[HSE06 on r2SCAN geometries] amorphous InGaZnO4, In atom (bonded to 5 O; to 6 O without the defect; 2.37 Å from the defect) at an O vacancy holding one H (charge -1; as H on metal; the missing O was bonded to 2 Ga and 1 Zn; nearest metals In at 2.0 Å, In at 2.1 Å, In at 2.4 Å, Ga at 2.8 Å and Ga at 3.5 Å) (remark: such values missed their lab check, which had only other elements; a learned potential made the glass; it may ionize in a larger cell; metals trap two of the electrons, and in HSE06 such forms are almost never as stable as charge +1): C_Q (e²qQ/h) of ¹¹⁵In = -365 MHz